Calculations on a S substitutional on F (SF) in SrY2F8 (P4/mmm) (1 in every 24 substituted) with DFT-PBEsol yield an energy of substitution of 5.86 eV.